First-principles data

Task: estimate the transition-state theory on optB88-vdW//r²SCAN+rVV10 (no better than guessing on published processes) result for the initial uptake of RuO4 after the inhibitor CF3COOH (100 Pa; a full layer wherever it stays) on Ru(0001) (bare) versus SiOCH, represented by methylated amorphous SiO2 with 2.8 Si–CH3 and 1.4 OH per nm² (p_precursor = 10 Pa) (remark: r2SCAN+rVV10 missed its lab check on sticking probabilities; first steps on ideal surfaces, not a film's selectivity; one patch of a glass that a learned potential made; the slab may have a lower form; this approach missed its lab check on selectivity).
Answer: log10 of the uptake rate ratio of Ru(0001) to SiOCH at 150 °C -24.9